formula	space group	theory	n⊥c (λ = 589 nm)	n (E ∥ c, λ = 589 nm)
CaLaBiTe	R3m	r2SCAN shifted to the HSE06 gap + spin-orbit coupling	3.29	3.39